Computed values

crystal, case, method, remark, result
RuCl2(CO) adsorbed on Al/Ru-terminated RuAl(110), -, rev-vdW-DF2, -, Bader charge on the adsorbate (net) -1.86 e; work function shift on adsorption at 1 adsorbate per 1.01 nm² 0.33 eV; highest harmonic vibrational frequency of the adsorbate 1467 cm⁻¹
SiH3(NiPr2) adsorption on clean P4_2/mnm SnO2(110), "coverage 0.78 per nm², intact", r2SCAN+rVV10, "at best metastable, as a reacted form is lower in r2SCAN+rVV10", "Bader charge on the adsorbate (net, positive for electron loss) 0.23 e; shift in the local vacuum level above the surface upon adsorption -1.21 eV"
CH2CH2OH(ads) on CO-precovered Ru(0001) with a CO areal density of 9.8 × 10^14 cm⁻², 1.02 nm² cell, rev-vdW-DF2, -, Bader charge on the adsorbate (net) -0.05 e; ΔΦ (after minus before adsorption) -0.66 eV; highest harmonic vibrational frequency of the adsorbate 3520 cm⁻¹
AlCl3 on Al/Sc-terminated Al3Sc(111) with 8.6 preadsorbed Cl atoms/nm², 1.16 nm² cell, rev-vdW-DF2, an adsorbed state may be short-lived, Bader charge on the adsorbate (net) 0.01 e; ΔΦ (after minus before adsorption) 0.14 eV; highest harmonic vibrational frequency of the adsorbate 593 cm⁻¹
CO2(ads) on CO-precovered Mo(321) with a CO areal density of 9.0 × 10^14 cm⁻², 1.11 nm² cell, rev-vdW-DF2, "the layer rearranges into a higher form than its reference, and a lower one may exist; the layer has a lower arrangement that the search missed; the search may have missed a lower arrangement of the layer", Bader charge on the adsorbate (net) -1.21 e; ΔΦ (after minus before adsorption) 0.15 eV; highest harmonic vibrational frequency of the adsorbate 1277 cm⁻¹
CH2CHCH* on Ir(100), -, rev-vdW-DF2, -, Bader charge on the adsorbate (net) -0.28 e; work function shift on adsorption at 1 adsorbate per 1.19 nm² -0.66 eV; highest harmonic vibrational frequency of the adsorbate 3037 cm⁻¹
atomic Cl adsorbed on Co/Si-terminated CoSi(100) precovered with 6.8 CH3 per nm², 1.17 nm² cell, rev-vdW-DF2, -, Bader charge on the adsorbate (net) -0.55 e; ΔΦ (after minus before adsorption) 0.37 eV; highest harmonic vibrational frequency of the adsorbate 252 cm⁻¹
trimethylgallium adsorbed on an adsorbate-free Ni(100) surface, "coverage 1.04 per nm², intact", r2SCAN+rVV10, "at best metastable, as a reacted form is lower in r2SCAN+rVV10", "Bader charge on the adsorbate (net, positive for electron loss) -0.15 e; change in surface work function due to the adsorbate -0.57 eV; unsigned net spin moment of the adsorbate by Hirshfeld population analysis 0.05 μ_B"
SiH2I adsorbate on Si-terminated TaSi2(10-12) bearing 6.5 I atoms nm⁻², 1.53 nm² cell, rev-vdW-DF2, "the surface itself rearranges; the layer rearranges into a higher form than its reference, and a lower one may exist; the search may have missed a lower arrangement of the layer", Bader charge on the adsorbate (net) -0.13 e; ΔΦ (after minus before adsorption) -0.09 eV; highest harmonic vibrational frequency of the adsorbate 2182 cm⁻¹
atomic F adsorbed on Si-terminated C54-TiSi2(111) precovered with 13.2 F per nm², 1.36 nm² cell, rev-vdW-DF2, the surface itself rearranges; the layer rearranges into a lower form than its reference; the layer has a lower arrangement that the search missed; the search may have missed a lower arrangement of the layer; may include a further rebuilding of the surface; the layer is metastable, Bader charge on the adsorbate (net) -0.84 e; ΔΦ (after minus before adsorption) 0.11 eV; highest harmonic vibrational frequency of the adsorbate 507 cm⁻¹
Nb(CH3) adsorbed on the Si-terminated NbSi2(10-12) surface precovered with 9.8 Si atoms/nm², 1.53 nm² cell, rev-vdW-DF2, -, Bader charge on the adsorbate (net) 0.72 e; ΔΦ (after minus before adsorption) -0.07 eV; highest harmonic vibrational frequency of the adsorbate 3033 cm⁻¹
WOF4 adsorbed on Si-terminated tetragonal WSi2(112) precovered with 14.5 Si per nm², 1.24 nm² cell, rev-vdW-DF2, an adsorbed state may be short-lived; the search may have missed a lower arrangement of the layer, Bader charge on the adsorbate (net) -0.24 e; ΔΦ (after minus before adsorption) 0.65 eV; highest harmonic vibrational frequency of the adsorbate 1000 cm⁻¹
Al(EtCp)I adsorbed on Al-terminated NiAl(100), -, rev-vdW-DF2, "an adsorbate's ring lies on the surface, and has nearly left its metal", Bader charge on the adsorbate (net) -3.05 e; work function shift on adsorption at 1 adsorbate per 1.0 nm² -0.10 eV; highest harmonic vibrational frequency of the adsorbate 3005 cm⁻¹
atomic Cl adsorbed on Ni-terminated δ-Ni2Si(100) (axes b < a < c) precovered with 5.7 CO per nm², 1.05 nm² cell, rev-vdW-DF2, -, Bader charge on the adsorbate (net) -0.60 e; ΔΦ (after minus before adsorption) 0.03 eV; highest harmonic vibrational frequency of the adsorbate 238 cm⁻¹
Pt adatom on Si-terminated PtSi(011) (axes b < a < c) at an Si precoverage of 15.8 nm⁻², 1.58 nm² cell, rev-vdW-DF2, the surface itself rearranges; the search may have missed a lower arrangement of the layer, Bader charge on the adsorbate (net) -1.16 e; ΔΦ (after minus before adsorption) 0.03 eV; highest harmonic vibrational frequency of the adsorbate 124 cm⁻¹
"AlMe2(OiPr) adsorbed on GaN(0001), with NH2 on three in four of the top Ga atoms and NH3 on the rest", "coverage 0.95 per nm², intact", r2SCAN+rVV10, the slab has an unscreened polarization field, "Bader charge on the adsorbate (net, positive for electron loss) 0.02 e; shift in the local vacuum level above the surface upon adsorption 0.60 eV"
BF3 on hydroxylated β-Ga2O3(010) (5.8 terminal and 5.8 bridging OH per nm²), "coverage 0.73 per nm², intact", r2SCAN+rVV10, a bond of the surface opens, "Bader charge on the adsorbate (net, positive for electron loss) -0.06 e; shift in the local vacuum level above the surface upon adsorption 0.17 eV"
Ta(CH3OH)(CH3O)3(NH2)/ε-TaN(10-11) (N-terminated surface), -, rev-vdW-DF2, -, Bader charge on the adsorbate (net) -0.21 e; work function shift on adsorption at 1 adsorbate per 1.96 nm² -0.84 eV; highest harmonic vibrational frequency of the adsorbate 3450 cm⁻¹
"GaMe3 adsorbed on zinc-blende ZnS(110), with one H2S for each top Zn, a third of them split into SH and H", "coverage 0.82 per nm², intact", r2SCAN+rVV10, -, "Bader charge on the adsorbate (net, positive for electron loss) -0.09 e; shift in the local vacuum level above the surface upon adsorption 0.30 eV"
CCHCH2CHCCHCHC adsorbed on Pt(111), -, rev-vdW-DF2, -, Bader charge on the adsorbate (net) -0.31 e; work function shift on adsorption at 1 adsorbate per 1.29 nm² -1.16 eV; highest harmonic vibrational frequency of the adsorbate 3094 cm⁻¹
C2H5SH adsorbed on the clean GaP(110) surface, "coverage 0.80 per nm², intact", r2SCAN+rVV10, -, "Bader charge on the adsorbate (net, positive for electron loss) 0.10 e; shift in the local vacuum level above the surface upon adsorption -0.76 eV"
CO2 adsorbed on the Rh(211) surface precovered with 7.5 × 10^14 O atoms/cm², 1.07 nm² cell, rev-vdW-DF2, -, Bader charge on the adsorbate (net) -0.01 e; ΔΦ (after minus before adsorption) -0.05 eV; highest harmonic vibrational frequency of the adsorbate 2330 cm⁻¹
"atomic Cl on RuSi(110) (CsCl structure, Ru/Si termination) precovered with 12.3 O nm⁻²", 0.97 nm² cell, rev-vdW-DF2, "the surface itself rearranges; the layer rearranges into a higher form than its reference, and a lower one may exist; an adsorbed state may be short-lived; the layer has a lower arrangement that the search missed; the search may have missed a lower arrangement of the layer; may include a further rebuilding of the surface", Bader charge on the adsorbate (net) -0.71 e; ΔΦ (after minus before adsorption) 0.23 eV; highest harmonic vibrational frequency of the adsorbate 352 cm⁻¹
Mo((CH3)3CN)(N(CH3)2) adsorbed on Mo/Si-terminated tetragonal MoSi2(110), -, rev-vdW-DF2, -, Bader charge on the adsorbate (net) -0.66 e; work function shift on adsorption at 1 adsorbate per 1.25 nm² -0.92 eV; highest harmonic vibrational frequency of the adsorbate 3005 cm⁻¹